First-principles data

r²SCAN+rVV10 with HSE06 band edges predicts that a Ru interstitial defect in cadmium telluride CdTe (at the chemical-potential limit giving the lowest formation energy, Δμ(Ru) = 0 eV (elemental reference)) (remark: a lower state may be missing; not checked against measurements) has a defect formation energy E^f for a mid-gap Fermi level of 3.15 eV. r²SCAN with HSE06 band edges predicts that a B interstitial defect in ordered Mg₀.₅Zn₀.₅O (space group Pmc2₁) (ordered compound, μ_i set to the pure elements) (remark: a lower state may be missing; an unsure finite-size correction; not checked against measurements) has a defect formation energy E^f for a mid-gap Fermi level of -0.25 eV and a most stable charge state with the Fermi level at midgap of 3 e. rev-vdW-DF2 with HSE06 band edges predicts that a Br dopant on an O site in zircon-type HfSiO₄ (each chemical potential set to the energy per atom of the pure element) (remark: not converged with the cell's size; not checked against measurements) has a defect formation energy E^f for a mid-gap Fermi level of 7.16 eV and a most stable charge state with the Fermi level at midgap of 1 e. hybrid DFT (HSE06) gives a Cr interstitial defect in ordered Hf₀.₅Zr₀.₅O₂ (space group P2₁) (ordered compound, μ_i set to the pure elements) (remark: a lower state may be missing; a hybrid suits this metal reservoir poorly; not checked against measurements) a defect formation energy E^f for a mid-gap Fermi level of 1.33 eV, a most stable charge state with the Fermi level at midgap of 3 e, an energy of formation for net charge +4 with the electron chemical potential at the VBM of -8.06 eV, an energy of formation for net charge +3 with the electron chemical potential at the VBM of -7.28 eV, an energy of formation for net charge +2 with the electron chemical potential at the VBM of -3.73 eV and an energy of formation for net charge +1 with the electron chemical potential at the VBM of 0.35 eV. rev-vdW-DF2 with HSE06 band edges predicts that Ge on Zr's site in PbZrO3 (space group Pbam) (with the pure elements as reservoirs) (remark: not checked against measurements) has a defect formation energy E^f for a mid-gap Fermi level of 5.88 eV and a most stable charge state with the Fermi level at midgap of 0.00 e. rev-vdW-DF2 with HSE06 band edges gives a Sr dopant on an In site in ordered In₀.₁₂₅Al₀.₈₇₅N (space group Cm) (ordered compound, μ_i set to the pure elements) (remark: not checked against measurements) a defect formation energy E^f for a mid-gap Fermi level of 1.66 eV and a most stable charge state with the Fermi level at midgap of -1 e. r²SCAN with HSE06 band edges predicts that H on As's site in Al8SbAs7 (space group F-43m) (an ordered alloy, on the 24g site with 4 Al neighbours at a mean 2.47 Å, with the pure elements as reservoirs) (remark: not checked against measurements) has a defect formation energy E^f for a mid-gap Fermi level of 3.36 eV and a most stable charge state with the Fermi level at midgap of 0.00 e. rev-vdW-DF2 with HSE06 band edges predicts that an Au dopant on a Zn site in ordered Mg₀.₅Zn₀.₅Se (space group P4̄m2) (ordered compound, μ_i set to the pure elements) (remark: not checked against measurements) has a defect formation energy E^f for a mid-gap Fermi level of 2.31 eV and a most stable charge state with the Fermi level at midgap of -1 e.